{"compound": "Sn6CGe5", "space_group": "P1", "system": "P replacing Ge (PGe) (site 5 of 5), 1/10 substitution", "method": "PBEsol", "a [Å]": 4.182, "unit cell dimension b [Å]": 7.293, "cell length c [Å]": 11.17, "mean dopant–neighbour distance over the 4 closest atoms [Å]": 2.591, "volume change per atom [%]": -0.167}
{"compound": "MgScIr2Ga2", "system": "(11-20)-oriented film, about 9 Å thick, with aluminum in place of the outermost gallium", "method": "HISS", "work function [eV]": 4.51}